Computed values

mercury vanadium oxide HgV2O6 (Pbca); DFT (r2SCAN); average QTAIM charge of Hg: 1.19 e; average QTAIM charge of V: 2.32 e; average QTAIM charge of O: -0.97 e
intermetallic YMg3Pt2 (Pmc21); DFT (r2SCAN); average QTAIM charge of Y: 1.70 e; average QTAIM charge of Mg: 1.51 e; average QTAIM charge of Pt: -3.12 e
TaCoP (P21/m); DFT (r2SCAN); average QTAIM charge of Ta: 1.37 e; average QTAIM charge of Co: -0.14 e; average QTAIM charge of P: -1.23 e
C13H20O6S (P-1); r²SCAN+rVV10; average QTAIM charge of C: 0.22 e; average QTAIM charge of H: 0.10 e; average QTAIM charge of O: -1.25 e; average QTAIM charge of S: 2.56 e
Ca3Rh2Ag (P4/mmm); DFT (r2SCAN); average QTAIM charge of Ca: 1.28 e; average QTAIM charge of Rh: -1.44 e; average QTAIM charge of Ag: -0.94 e
CuAl5S8 (F-43m); DFT (r2SCAN); average QTAIM charge of Cu: 0.55 e; average QTAIM charge of Al: 2.36 e; average QTAIM charge of S: -1.55 e
CuC4NH3I (P-1); r²SCAN+rVV10; average QTAIM charge of Cu: 0.46 e; average QTAIM charge of C: 0.25 e; average QTAIM charge of N: -1.30 e; average QTAIM charge of H: 0.10 e; average QTAIM charge of I: -0.45 e
MnHP2O7 (P21/c); r²SCAN+U; average QTAIM charge of Mn: 1.97 e; average QTAIM charge of H: 0.68 e; average QTAIM charge of P: 3.90 e; average QTAIM charge of O: -1.49 e
MnCu2Zn6 (C2/m); DFT (r2SCAN); average QTAIM charge of Mn: 0.51 e; average QTAIM charge of Cu: -0.24 e; average QTAIM charge of Zn: -0.01 e
La(HSO4)3 (P63); DFT (r2SCAN); average QTAIM charge of La: 2.42 e; average QTAIM charge of H: 0.65 e; average QTAIM charge of S: 4.08 e; average QTAIM charge of O: -1.38 e
Ba2NpO5 (C2/c); r²SCAN+U; average QTAIM charge of Ba: 1.60 e; average QTAIM charge of Np: 2.80 e; average QTAIM charge of O: -1.20 e
Y5Sn4 (Pnma); DFT (r2SCAN); average QTAIM charge of Y: 1.57 e; average QTAIM charge of Sn: -1.96 e
La6Rh3Au (P21/m); DFT (r2SCAN); average QTAIM charge of La: 1.20 e; average QTAIM charge of Rh: -1.87 e; average QTAIM charge of Au: -1.63 e
Ba3PS (P21/m); r²SCAN+rVV10; average QTAIM charge of Ba: 1.24 e; average QTAIM charge of P: -1.90 e; average QTAIM charge of S: -1.49 e
intermetallic YMgSn3 (Pbcm); DFT (r2SCAN); average QTAIM charge of Y: 1.52 e; average QTAIM charge of Mg: 1.47 e; average QTAIM charge of Sn: -1.00 e
intermetallic Ir3Zn2 (R-3m); DFT (r2SCAN); average QTAIM charge of Ir: -0.34 e; average QTAIM charge of Zn: 0.51 e